Computed values

| formula | space group | functional | energy separation ΔE to the next valence band [eV] |
|---|---|---|---|
| C16H12N6O6 | #14 | r²SCAN+rVV10 | 0.00 |